First-principles data

HSE06 run on wurtzite gallium(III) nitride, complex formed by Ge replacing Ga and interstitial F, charge +1, spin 1/2, about C1 symmetry, nucleus: N with 4 Ga at 1.94 to 1.97 Å, 2.74 Å from the atom with the most spin (remark: this charge is never the stable one) finished: PAW-sphere p spin population of the atom = 0.055 electrons
harmonic transition-state theory on rev-vdW-DF2 run on elementary step *N₂H₄ → 2 *NH₂ on Mo(321) in the presence of 9.0 preadsorbed CO species per nm², A = 1.11 nm² (remark: this method missed its lab check on clean surfaces' barriers; the layer has a lower arrangement that the search missed; counts from the reactant's rearranged layer; the search may have missed a lower arrangement of the layer; any barrier to entering the layer is left out) finished: log10 of the reactive sticking coefficient at 300 °C, neglecting site blocking by the layer = 0.0